Formula	Space group	Functional	Result
Li3TaS4	P-43m	r²SCAN+rVV10	bulk-to-shear modulus ratio 1.75; longitudinal speed of sound 2.92 km/s; v_t 1.66 km/s; average elastic wave velocity v_m 1.85 km/s; T_D 183 K; minimum lattice thermal conductivity 0.39 W/m·K
ScHfGaGe3	Amm2	DFT-r2SCAN	nearest-neighbour spacing d(Ge–Ge) 2.62 Å; nearest-neighbour bond length d(Ga–Ge) 2.69 Å; nearest-neighbour bond length d(Hf–Ge) 2.75 Å; nearest-neighbour bond length d(Sc–Ge) 2.75 Å
RbAgHgBr5	C2/c	r²SCAN+rVV10	⟨q_Bader⟩(Rb) 0.86 e; ⟨q_Bader⟩(Ag) 0.66 e; ⟨q_Bader⟩(Hg) 0.70 e; ⟨q_Bader⟩(Br) -0.44 e
VFe5Al2	I4/mmm	DFT-r2SCAN	nearest-neighbour spacing d(Fe–Fe) 2.51 Å; nearest-neighbour bond length d(V–Fe) 2.51 Å; nearest-neighbour bond length d(Fe–Al) 2.54 Å
orthorhombic ZnGeN2	Pna2_1	DFT-r2SCAN	average QTAIM atomic volume of Zn 10.5 Å³; average QTAIM atomic volume of Ge 8.6 Å³; average QTAIM atomic volume of N 13.1 Å³
La2W2O9	P-1	DFT-r2SCAN	stiffness matrix element C45 5.7 GPa; stiffness matrix element C46 3.0 GPa; stiffness matrix element C56 -1.5 GPa
Na4BiNp3S8	R-3m	DFT-r2SCAN	magnitude of m_s(Np) with SOC 3.52 μB; net spin magnetic moment including spin–orbit interaction 11.61 μB per formula unit
FeOsZn	P4/nmm	DFT-r2SCAN	E_f 0.09 eV atom⁻¹
Rb2LiCmI6	Fm-3m	r²SCAN+rVV10	E_f -1.55 eV atom⁻¹
K2TlPaS4	P2/m	r²SCAN+rVV10 shifted to the HSE06 gap	RI (long-wavelength limit) 2.30; electronic contribution to the dielectric constant 5.28; 589 nm refractive index 2.46; Δn (long-wavelength limit) 0.307; optical anisotropy Δn (589 nm) 0.416; photon energy at which the direct absorption coefficient reaches 1 μm⁻¹ 2.67 eV
K2Pt(H2O2)(CN)4	C2/c	DFT-r2SCAN	hole effective mass along the c axis 0.18 m0
BaCu6Al12	R-3m	DFT-r2SCAN	orbital-resolved DOS at E_F for Ba 5d (eV⁻¹ per Ba atom) 0.30; orbital-resolved DOS at E_F for Cu 3d (eV⁻¹ per Cu atom) 0.067; orbital-resolved DOS at E_F for Al 3p (eV⁻¹ per Al atom) 0.23
Tl2MoBr6	I4/m	r²SCAN+U+rVV10 shifted to the HSE06 gap	RI (long-wavelength limit) 2.39; electronic contribution to the dielectric constant 5.72; 589 nm refractive index 2.16; Δn (long-wavelength limit) 0.256; optical anisotropy Δn (589 nm) 0.193; photon energy at which the direct absorption coefficient reaches 1 μm⁻¹ 1.49 eV
Sc4Ir2Zn	R-3m	DFT-r2SCAN	calculated band gap 0.00 eV
FeTaSe2	P21/c	r²SCAN+rVV10	nearest-neighbour spacing d(Fe–Fe) 2.34 Å; nearest-neighbour bond length d(Fe–Se) 2.42 Å; nearest-neighbour bond length d(Fe–Ta) 2.60 Å
Rb3Cu2PuCl9	C2/m	r²SCAN+rVV10	magnetisation μ_0M 0.12 T; spin polarisation at the Fermi level 100 %
La2FeRuSi2	P-4m2	DFT-r2SCAN	occupation n_4d per Ru atom 7.4; barycentre of the filled part of the Ru 4d band referenced to the Fermi energy -2.72 eV; occupation n_3p per Si atom 2.8; barycentre of the filled part of the Si 3p band referenced to the Fermi energy -2.97 eV
La6CoIrSn2	C2/m	DFT-r2SCAN	nearest-neighbour bond length d(La–Co) 2.58 Å; nearest-neighbour bond length d(La–Ir) 2.77 Å; nearest-neighbour bond length d(La–Sn) 3.36 Å
Mg7InBi6	R3	r²SCAN+rVV10	nearest-neighbour bond length d(Mg–Bi) 2.91 Å; nearest-neighbour bond length d(In–Bi) 3.14 Å
Mg(BH4)2	F222	DFT-r2SCAN	average QTAIM atomic volume of Mg 5.5 Å³; average QTAIM atomic volume of B 3.8 Å³; average QTAIM atomic volume of H 10.8 Å³
Ag2SbAsS4	Imma	DFT-r2SCAN	volume-specific absorption cross-section σ_abs/V of a small sphere in H₂O (400–700 nm) 6.1 μm²/μm³; volume-specific absorption cross-section σ_abs/V of a small sphere in H₂O (700–1350 nm) 1.1 μm²/μm³
Mn2NbV3O12	Pm	r²SCAN+U	E_f -2.44 eV atom⁻¹
Cu5Ge2S7	Cc	DFT-r2SCAN	cell volume per atom 18.1 Å³/atom
Sc3Mg3Rh2	P-62m	DFT-r2SCAN	reflectivity (450 nm) 50 %; reflectivity (550 nm) 56 %; reflectivity (633 nm) 59 %; reflectivity (650 nm) 60 %
BaAgF6	P-1	DFT-r2SCAN	E_f -2.26 eV atom⁻¹
Tl2AgIrCl6	Fm-3m	r²SCAN+rVV10	calculated minimum vertical gap between the valence and conduction bands 1.12 eV; calculated band gap in the presence of spin-orbit coupling 0.89 eV
Rb4P2S6	P21/c	r²SCAN+rVV10	hole effective mass along the c axis 3.0 m0; hole effective mass along the b axis 14 m0
Cu2GaAlSe4	I-4	DFT-r2SCAN	average QTAIM atomic volume of Cu 15.2 Å³; average QTAIM atomic volume of Ga 14.6 Å³; average QTAIM atomic volume of Al 6.5 Å³; average QTAIM atomic volume of Se 30.5 Å³
SrMgAgAl2	Imm2	DFT-r2SCAN	free-carrier plasma energy without interband screening 5.19 eV; minimum principal-axis bare plasma energy ħω_p,min 4.72 eV; lowest plasmon energy 11.28 eV; −ε_1/ε_2 at 633 nm 0.06; α_s (opaque sample) 37 %; visible light transmittance of a 10 nm film 22 %
CoVAsO6	P-31c	r²SCAN+U	⟨q_Bader⟩(Co) 1.52 e; ⟨q_Bader⟩(V) 2.39 e; ⟨q_Bader⟩(As) 2.90 e; ⟨q_Bader⟩(O) -1.13 e
Ca2Fe(PO4)2·4H2O	P-1	r²SCAN+U	E_f -2.04 eV atom⁻¹
Sc2Ir5ZnSi2	P4/mbm	DFT-r2SCAN	orbital-resolved DOS at E_F for Sc 3d (eV⁻¹ per Sc atom) 0.28; orbital-resolved DOS at E_F for Ir 5d (eV⁻¹ per Ir atom) 0.18; orbital-resolved DOS at E_F for Zn 3d (eV⁻¹ per Zn atom) 0.014; orbital-resolved DOS at E_F for Si 3p (eV⁻¹ per Si atom) 0.080